Calculated properties

1. CaPdSn3 (I4mm, no. 107): r²SCAN density of states at the Fermi level 0.29 per eV per atom
2. Ni2Pd5 (C2/c, no. 15): r²SCAN average Bader charge of Ni 0.39 e, average Bader charge of Pd -0.15 e
3. Li2AgScI6 (R3, no. 146): r²SCAN+rVV10 shifted to the HSE06 gap n_o(589 nm) 2.28, refractive index n_c at 589 nm 2.26
4. CuAlIBr3 (P1, no. 1): r²SCAN+rVV10 heat of formation -0.86 eV/atom
5. CoPaF6 (R-3, no. 148): r²SCAN+U net magnetization 0.36 T
6. Li(H2SO4)3(HSO4) (P1): r²SCAN+rVV10 average volume per atom 10.0 Å³ per atom
7. Sr2RhCu (Amm2, no. 38): r²SCAN average Bader charge of Sr 1.24 e, average Bader charge of Rh -1.58 e, average Bader charge of Cu -0.90 e
8. Nb12NiAl3 (Pmmm, no. 47): r²SCAN net magnetic moment μ 0.03 Bohr magnetons per atom